Simulation summary

ScGaHfO5 [P2/m] by DFT (r2SCAN) → magnetic moment 0.00 Bohr magnetons per atom
AsTeF [P-1, no. 2] by r2SCAN+rVV10 → calculated density 5.30 g/cm3, energy relative to the most stable decomposition products 17 meV atom⁻¹, cohesion energy 3.16 eV per atom